Computed values

## bare Ge(100) p(2×2) surface with tilted dimers, Cl atom (bonded to Ge of the surface; one of 2 alike) of reacted GeCl4 (split into Cl2Ge (on Ge) and 2 × Cl (on Ge)), at a coverage of 0.78/nm²
r2SCAN+rVV10 results
remark: other products may be lower
interatomic distance of the Cl-Ge bond (adsorbate to substrate): 2.21 angstrom
vertical offset Δz from the highest non-H atom of the pre-adsorption surface: 1.5 angstrom